Simulation summary

With r2SCAN, we obtain for CuK2As (No. 63) an electronic permittivity by r2SCAN of 5.99.